Simulation summary

A vacancy–zinc defect pair (V_In–Zn_In) in bixbyite indium sesquioxide (space group #206) (charge -1, spin 1/2, on the In site with 6 O at a mean 2.18 Å and the In site with 6 O at a mean 2.19 Å, about C1 symmetry, nucleus: In with 5 O at 2.09 to 2.20 Å, 3.36 Å from the atom with the most spin) was studied in DD-PBE0 on HSE06 geometries (remark: the isotropic part lacks core polarization), where its isotropic hyperfine coupling constant a_iso for ¹¹⁵In equals -30.2 MHz and its anisotropic ¹¹⁵In hyperfine interaction constant b (A∥ = a + 2b) equals 1.62 MHz.